Crystal & System & Method & Remark & Result \\
\hline
α-quartz SiO₂(101̄0) bearing 7.6 vicinal Si-OH per nm² & surface O atom (bonded to Si, and to Si of the adsorbate; accepting an H bond from O; 0.2 Å below the adsorbate-free surface's top heavy atom) beside the adsorbed product of the step O-H* + SiH3(NiPr2) → O-SiH3* + HNiPr2, adsorbate coverage of 0.76 per nm² & r²SCAN on r²SCAN+rVV10 geometries & the product may have lower forms & Bader charge of O (ground state) -1.63 e; Bader charge of O (with the core hole, counting its charge) -0.93 e \\
amorphous InGaZnO4 (cooled at 3 K/ps) & In atom (bonded to 5 O; 3.66 Å from the defect) at an O vacancy (charge +2; the missing O was bonded to 1 Ga and 2 Zn; nearest metals Zn at 2.1 Å, Ga at 2.1 Å, Zn at 2.9 Å, In at 2.9 Å and Ga at 3.1 Å) & HSE06 on r²SCAN geometries & such values missed their lab check, which had only other elements; a learned potential made the glass; includes a lasting rearrangement of the glass & quadrupole coupling C_Q of ¹¹⁵In 277 MHz \\
reaction RhCl(CO)2* → RhCl(CO)* + CO* on Si-terminated MnP-type RhSi(011) (axes b < a < c) precovered with 20.2 Rh per nm² & lateral cell area: 1.58 nm² & harmonic transition-state theory on r²SCAN+rVV10//rev-vdW-DF2 & the same calculation in rev-vdW-DF2 missed its lab check on clean surfaces' barriers; the surface itself rearranges; an adsorbed state may be short-lived; it may split as it lands; may be too fast, as any rise to the separated fragments isn't counted & log10 of the forward rate constant in s⁻¹ (200 °C) 10.9; log10 of the forward rate constant in s⁻¹ (300 °C) 11.2; log10 of the forward rate constant in s⁻¹ (400 °C) 11.4 \\
a-In–Ga–Zn–O with cation ratio In:Ga:Zn = 2:1:1 & O atom (neighbours In at 2.04 Å (which has 6 O), Zn at 2.09 Å (5 O), In at 2.23 Å (6 O), In at 2.26 Å (7 O)), undefected host, quenched structure no. 8, broadening width 1 eV, energies corrected to reproduce the experimental peak in ZnO & LAK with a full core hole on r²SCAN geometries & such values missed their lab check; a learned potential made the glass & peak energy of the O K-edge absorption (5th of 5 peaks) 546.5 eV \\
model 2 of the a-SiO₂/a-InGaZnO₄ interface with a nearby oxygen vacancy & 1.8 Å into the amorphous SiO2 from interface 1, total charge 0, reaction: among the atoms of Si-Si + NH3, a step that breaks Si-H and N-H and forms Si-H and N-H & r²SCAN+rVV10 & one path at one site in one model; only one step of a longer route, starting from an intermediate; not checked against measurements & energy of the initial state relative to the neutral site alone and NH3 in the gas -2.54 eV; energy of the final state relative to the neutral site alone and NH3 in the gas -2.54 eV \\
β-phase Ga₂O₃ (C2/m) doped on Ga sites to Ti/(Ti + Ga) = 1.67 at.% (6.3×10²⁰ Ti atoms/cm³) & periodically repeated neutral dopants, site with 6 O neighbors, r2SCAN lattice constants of the pristine host, no SOC & r2SCAN meta-GGA & not checked against measurements; dopant states pin the Fermi level, so the carrier count is an estimate & mean energy of the lowest majority-spin Ti d level in the conduction band (above the valence band edge) 3.32 eV; bottom of the lowest majority-spin Ti d level in the conduction band (above the valence band edge) 3.32 eV; top of the lowest majority-spin Ti d level in the conduction band (above the valence band edge) 3.33 eV; filling of the lowest majority-spin Ti d level in the conduction band 89 %; share on Ti of the lowest majority-spin Ti d level in the conduction band 88 % \\
reaction CH₃CH₂I* → CH₃CHI* + H* on Ru(0001) precovered with 1.3 hfac per nm² & 1.59 nm² cell, hfac: hexafluoroacetylacetonate & harmonic transition-state theory on r²SCAN+rVV10//rev-vdW-DF2 & the same calculation in rev-vdW-DF2 missed its lab check on clean surfaces' barriers; only an estimate, as no saddle converged; further bonds break past the saddle & log10 of the forward rate constant in s⁻¹ (200 °C) 7.3; log10 of the forward rate constant in s⁻¹ (300 °C) 8.2; log10 of the forward rate constant in s⁻¹ (400 °C) 8.8; log10 of the backward rate constant in s⁻¹ (300 °C, per site at unit coverages) 5.0 \\
OH-terminated monoclinic HfO₂(001) (7.6 bridging OH nm⁻²) & band of the antisymmetric Hf-O stretch of O bonded to three Hf (mixed with the bend of OH bonded to two Hf; the highest in wavenumber of 3 such; one mode per cell) at the reacting site after the step O-H* + O-HfCl3* → (O)2HfCl2* + HCl (earlier: HfCl4 binds at O-H and loses Cl as HCl; one surface proton had also moved), A_cell = 1.1 nm² & rev-vdW-DF2 & not checked against measurements; the product may have lower forms & infrared intensity (per cell, field normal to the surface) 67 km/mol \\
clean β-Ga₂O₃ (010) surface & ordered monolayer of the thiol C8H18S (R-SH → RS* + H*, R = octyl, H* on a surface anion), 2-molecule cell, 2.91 molecules/nm² & optB88-vdW on rev-vdW-DF2 geometries & this kind of calculation missed its lab check; such changes were mostly too negative & change in work function on coating (the step in the vacuum level, with no band bending) -1.10 eV \\
a-In–Ga–Zn–O with cation ratio In:Ga:Zn = 2:3:1 & O atom (bonded to 2 In and 1 Ga; 3.21 Å from the defect) at an O vacancy holding one H (charge +1; as H on metal; the missing O was bonded to 2 In and 2 Ga; nearest metals Ga at 1.9 Å, Ga at 2.2 Å, In at 2.4 Å, In at 2.4 Å and Zn at 3.5 Å) & HSE06 on r²SCAN geometries & such values missed their lab check; a learned potential made the glass & quadrupole coupling C_Q of ¹⁷O 3.67 MHz \\
a-InZnO (In:Zn = 1:2) & In atom (bonded to 5 O at 2.04 to 2.18 Å), pristine, quenched model 4 & r2SCAN meta-GGA & such values missed their lab check, which had only other elements; a learned potential made the glass & quadrupole coupling C_Q of ¹¹⁵In 120 MHz; field-gradient asymmetry η 0.33 \\
pristine α-Al₂O₃(0001) & surface O atom (bonded to 3 Al, and to Ti of the adsorbate; level with the adsorbate-free surface's top heavy atom; O-Al 1.80 to 2.00 Å, O-adsorbate Ti 2.17 Å) beside intact adsorbed TiI4, adsorbate coverage of 0.73 per nm² & HSE06 ΔSCF on r²SCAN+rVV10 geometries & its lab check passed, but had no case like this; partly dissociated, with a bond stretched by over 18%; at best metastable, as a reacted form is lower & core-level O 1s binding energy (from the vacuum level of the adsorbate-free surface, calibrated to one measured line) 535.95 eV; core-level O 1s binding-energy shift (relative to the substrate's own line) 0.72 eV \\